compound, symmetry, system, method, remark, result
reaction Mo(NH2)(Cp)* → MoCp(NH)* + H* on Mo/N-terminated β-Mo2N(001), -, -, r²SCAN+rVV10//rev-vdW-DF2, the same calculation in rev-vdW-DF2 missed its lab check, activation barrier from the adsorbed reactant 1.04 eV
t-ZrO₂:Al (P42/nmc) with 6.25% Al on the cation sublattice and 1.56% charge-compensating V_O on the O sublattice, -, "clamped to the polar phase's (111) plane at -2% biaxial strain, in its own lowest orientation, one quasi-random Zr30Al2O63 cell", r2SCAN, the same calculation in r2SCAN+rVV10 missed its lab check; the tetragonal cell has distorted in this method, energy relative to the antipolar Pbca film -25.5 meV per formula unit
CH₂CCH₂(ads) → CH₂CCH(ads) + H(ads) on Al-terminated RuAl(100), -, -, harmonic transition-state theory on optB88-vdW//rev-vdW-DF2, the same calculation in rev-vdW-DF2 missed its lab check on barriers, "log10 of the forward rate constant in s⁻¹ (200 °C) 0.4; log10 of the forward rate constant in s⁻¹ (300 °C) 2.6; log10 of the forward rate constant in s⁻¹ (400 °C) 4.1; log10 of the backward rate constant in s⁻¹ (300 °C, per site at unit coverages) 4.4; log10 of the reaction probability per collision from the gas (300 °C) -0.1"
N out-diffusion at the Cu(100) surface, -, "1.7 N atoms/nm², from its most stable site 2.15 to 4.3 Å deep to that up to 2.15 Å deep", BEEF-vdW + harmonic transition-state theory on rescaled rev-vdW-DF2 geometries and vibrations, -, log10 of the rate constant in s⁻¹ (200 °C) 4.0; log10 of the rate constant in s⁻¹ (300 °C) 5.6; log10 of the rate constant in s⁻¹ (400 °C) 6.7
initially bare (101̄0) surface of wurtzite ZnO after O→S exchange of 1.5 per nm², -, 1.34 nm² cell, HSE06//r²SCAN+rVV10, -, shift of the vacuum level from the unmodified surface (against the potential deep in the slab) 0.26 eV
amorphous indium gallium zinc oxide with an atomic ratio of In:Ga:Zn = 2:1:2, -, "O atom (bonded to 1 In, 1 Ga and 1 Zn; 3.37 Å from the defect) at an O vacancy (charge 0; the missing O was bonded to 3 In and 1 Ga; nearest metals Ga at 1.6 Å, In at 1.9 Å, In at 2.4 Å, In at 2.4 Å and Ga at 3.5 Å)", LAK on r²SCAN geometries, such values missed their lab check; a learned potential made the glass, quadrupole coupling C_Q of ¹⁷O 3.98 MHz
4H-SiC, P63mc, "F on C's site next to P on Si's site, 4H polytype, charge +1, spin 1/2, on the hexagonal site of Si and the quasi-cubic site of C, about C1 symmetry, nucleus: Si with 4 C at 1.88 to 1.89 Å, 2.94 Å from the atom with the most spin", DD-PBE0 on HSE06 geometries, -, net spin on the atom (in its Voronoi cell) 0.028 electrons
a shorted capacitor of tetragonal (P4mm) BaTiO3 (001) between SrO-ended SrMoO3(001) electrodes, -, "17 cation planes thick, ending in TiO2, cubic perovskite SrMoO3 strained to fit the film, abrupt single-domain model", TASK on r²SCAN+rVV10 geometries, "the same calculation in HSE06 missed its lab check; carriers spilled into the film in r2SCAN+rVV10, so barriers and fields reflect a pinned band edge, not the interface", electron barrier (interface that the polarization points away from) 0.25 eV; electron barrier (interface that the polarization points toward) -0.32 eV; hole barrier (interface that the polarization points away from) 2.36 eV; hole barrier (interface that the polarization points toward) 2.92 eV
C(CHCH)CHCHCHCHCH ring adsorbed on Mo(321), -, -, RPBE//rev-vdW-DF2, the same calculation in rev-vdW-DF2 missed its lab check, formation energy (against CH4(g) and H2(g)) 8.43 eV
polar orthorhombic (Pca21) ZrO2 with Te on 6.25% of the cation sites, -, "stress-free, one quasi-random Zr30Te2O64 cell, uniform polarization reversal through the tetragonal structure", r²SCAN+rVV10, -, mean travel of the anions relative to the cations 0.561 Å; effective charge of an anion over its travel -1.90 e
Al + Sn system (two neutral atoms in free space), -, "lowest electronic state found, classical scattering by the repulsive part of the potential, by centre-of-mass energy", scalar-relativistic LDA, not checked against measurements; the basis may hold a barely bound electron too tightly, momentum-transfer cross section (at 3000 eV) 0.555 Å²
a-GaZnO (Ga:Zn = 1:5), -, "Ga atom (bonded to 4 O; 3.91 Å from the defect) at an O vacancy (charge 0; the missing O was bonded to 2 Ga and 1 Zn; nearest metals Ga at 1.4 Å, Ga at 1.6 Å, Zn at 1.7 Å, Zn at 3.3 Å and Zn at 3.4 Å)", LAK on r²SCAN geometries, such values missed their lab check; a learned potential made the glass, quadrupole coupling C_Q of ⁷¹Ga -20.0 MHz
the gas-phase dissociative electron attachment e⁻ + Pt(CO)2(OH2) → Pt(CO)2⁻ + H2O, -, -, PBE0-D3(BJ)//ωB97X-D3(BJ), not checked against measurements, thermochemical threshold energy at 0 K -0.93 eV
t-Hf₀.₅Zr₀.₅O₂:Sc (P42/nmc) with 6.25% Sc on the cation sublattice and 1.56% charge-compensating V_O on the O sublattice, -, "clamped to the polar phase's (111) plane at -1% biaxial strain, in its own lowest orientation, one quasi-random Hf15Zr15Sc2O63 cell", r2SCAN, "the same calculation in r2SCAN+rVV10 missed its lab check; the tetragonal cell is distorted, and is tetragonal only on average", "mean static permittivity (at fixed strain) 50.9; static permittivity normal to the film (at fixed strain, with its fourfold axis at about 55° to the film's normal) 65.8; lowest principal static permittivity (at fixed strain) 19.6; middle principal static permittivity (at fixed strain) 48.8; highest principal static permittivity (at fixed strain) 84.5"
α-cristobalite SiO2(101) with 4.9 single silanols per nm², -, "reaction O-H* + SiPh(OMe)3 → O-SiPh(OMe)2* + MeOH (first ligand exchange), 1.63 nm² cell", transition-state theory on ωB97M-V//r²SCAN+rVV10, r2SCAN+rVV10 missed its lab check on barriers; a higher saddle may lie on the way, "log10 of the rate constant of crossing the barrier in s⁻¹ (from the adsorbed state, 100 °C) -4.2; log10 of the rate constant of crossing the barrier in s⁻¹ (from the adsorbed state, 200 °C) -0.9; log10 of the rate constant of crossing the barrier in s⁻¹ (from the adsorbed state, 300 °C) 1.3; log10 of the rate constant of crossing the barrier in s⁻¹ (from the adsorbed state, 400 °C) 2.8"
deprotonation of [Ni(C₂O₄)(H₂O)₄] to [Ni(C₂O₄)(OH)(H₂O)₃]⁻ and H⁺ in aqueous solution, -, "ligand, in any protonation state: oxalate", LC-ωPBE-D3(BJ)/SMD//B3LYP-D4 with no outer waters and a literature proton hydration energy, the same calculation in ωB97M-V/SMD missed its lab check; the method's mean absolute error on like measurements is 4.1 log units, pKa at 25 °C 14.4
the gas-phase protolysis Rh(cod)Cp + HI → Rh(cod)I + CpH, -, "cod: 1,5-cyclooctadiene", ωB97X-D3(BJ), -, Rh-I distance (new bond in the first product) 2.56 Å; Rh-I Mayer bond order (new bond in the first product) 0.90; Hirshfeld charge on the Rh in the first product 0.31 e; H-C distance (new bond in the second product) 1.11 Å; H-C Mayer bond order (new bond in the second product) 0.92
β-ZrF4(100), -, 1.54 nm² cell, r²SCAN+rVV10, -, highest occupied level of the slab (relative to vacuum) -10.82 eV; lowest unoccupied level of the slab (relative to vacuum) -5.26 eV
F-43m SiGe host with bismuth incorporated at 1.56% of the germanium lattice positions (3.7×10²⁰ cm⁻³), -, "ordered alloy, periodic array of neutral dopants, at the undoped r2SCAN lattice, no spin-orbit coupling", r2SCAN, the same calculation in HSE06 missed its lab check, Fermi level above the valence band edge 0.875 eV; optical effective mass of the electrons 0.329 m_e; unscreened plasma energy 1.24 eV
reaction of adsorbed Al(CH₃CH(CH₂)CH₃)2 with adsorbed ScBr₃ to give adsorbed Al(CH₃CH(CH₂)CH₃)2Br and ScBr₂ on the Al/Sc-terminated (111) surface of Al₃Sc, -, -, harmonic transition-state theory on optB88-vdW//rev-vdW-DF2, the same calculation in rev-vdW-DF2 missed its lab check on barriers; no saddle was found on the path, "log10 of the forward rate constant in s⁻¹ (200 °C, per site at unit coverages) 3.9; log10 of the forward rate constant in s⁻¹ (300 °C, per site at unit coverages) 5.5; log10 of the forward rate constant in s⁻¹ (400 °C, per site at unit coverages) 6.6; log10 of the backward rate constant in s⁻¹ (300 °C, per site at unit coverages) 13.1"
CuAl2, I4/mcm, Zn on Cu's site, optB86b-vdW on r²SCAN geometries, not checked against measurements, solution energy (against bulk Zn and bulk Cu) 0.54 eV
H interstitial at the Σ3 (111)[11̄0] symmetric tilt grain boundary in CsCl-type NiAl, -, one solute atom per 0.57 nm², r2SCAN, not checked against measurements, segregation energy from an interstitial site in bulk NiAl (negative if bound) (most stable site) -0.66 eV
Ni₄LuB, No. 191, -, LAK, not checked against measurements, Fermi surface area summed over both spins 20.5 Å⁻²; mean Fermi velocity 4.37 ×10⁵ m/s; density of states at the Fermi level 0.375 states/(eV atom)
gaseous CH2ClI, -, name: chloroiodomethane, ωB97X-D3(BJ), -, zero-point energy 0.783 eV; lowest harmonic wavenumber 200 cm-1; highest harmonic wavenumber 3234 cm-1
elementary step CH₃NCH* → CH₂NCH* + H* on the Ru/Si-terminated (110) surface of RuSi in the CsCl structure type, -, -, rev-vdW-DF2, -, C-H distance in the transition state (breaking bond) 1.55 Å; magnitude of the transition state's imaginary frequency (rigid slab) 757 cm-1; net Bader charge on the adsorbate in the transition state -1.35 e; zero-point correction to the forward barrier -0.12 eV
"otherwise H-covered Ge(001)-2×1, with its top layer of Si", -, "band of the Si-Cl stretch of Cl bonded to Si (one mode per cell) at the reacting site before the step Cl* + H* → HCl(g) (with both atoms from the first of two neighbouring top atoms that aren't dimerised (SiH-Cl and SiH-H); each site atom also has an outer H), 2.6 nm² cell", r²SCAN+rVV10, "not checked against measurements; this method's intensities are noisy on Si and Ge, and weak ones by twofold or more", "infrared intensity (per cell, field normal to the surface) 25 km/mol"
W-decorated (101̄1)[12̄10] symmetric tilt grain boundary in hcp Ru, -, "substituting for Ru, 2.53 solute atoms per nm²", LAK + Landauer transport, the same calculation in r2SCAN missed its lab check on pure metals' clean boundaries; may not be converged, specific resistance added to the clean boundary's 0.083 fΩ m²; specific resistance 0.371 fΩ m²; mean electron reflection probability 37.6 %; Landauer conductance per area 1.016 ×10¹⁵ S/m²
aqueous-phase [Fe(NH₃)₄(H₂O)₂]2+, -, "octahedral, quintet", B3LYP-D4/C-PCM with no outer waters, a species may have a lower form, highest harmonic wavenumber 3837 cm-1
solid Mo(C11H19N2)2(NtBu)2 (C11H19N2 has SMILES CC(C)(C)c1cc(C(C)(C)C)[n-]n1), -, "molecular crystal, space group P21/c, 4 formula units per primitive cell", rev-vdW-DF2, -, density 1.175 g/cm³; lattice constant along the unique axis 10.833 Å
amorphous indium gallium zinc oxide with an atomic ratio of In:Ga:Zn = 4:2:3, -, "O atom (neighbours Ga at 1.90 Å (which has 5 O), Ga at 1.93 Å (5 O), Zn at 1.95 Å (4 O), In at 2.28 Å (6 O)), defect-free, quenched sample 1, 1 eV broadening, energy scale calibrated to ZnO's measured peak", r²SCAN with a full core hole, such values missed their lab check; a learned potential made the glass, onset of the O K-edge absorption (where the cross-section reaches 0.25 Mb) 532.79 eV; centroid of the O K-edge absorption (over 528 to 548 eV) 538.80 eV; peak energy of the O K-edge absorption (1st of 2 peaks) 534.8 eV; peak energy of the O K-edge absorption (2nd of 2 peaks) 538.6 eV
aqueous [Mn(HO2)3(H2O)3]⁻, -, "distorted octahedral, sextet, ligand bound by 2 O and 1 OH, protonated at O ×2 and coordinated O; ligand, in any protonation state: peroxide", ωB97M-V/SMD//B3LYP-D4 with no outer waters, -, intrinsic atomic orbital charge on Mn 1.41 e; mean intrinsic atomic orbital charge per HO2 ligand -0.78 e; mean intrinsic atomic orbital charge per water ligand -0.02 e; intrinsic atomic orbital charge on the most positive H 0.418 e; spin population on Mn 4.76
"process e⁻ + Ru(CO)(PH₃) → Ru(CO)⁻ + PH₃ (DEA, gas phase)", -, -, B2GP-PLYP-D3(BJ)//ωB97X-D3(BJ), not checked against measurements; a ground state's spin is unsure; spin-contaminated, thermochemical threshold energy at 0 K 0.31 eV